WMoTe₂S₂, two-dimensional crystal; optB88-vdW; WF 4.72 eV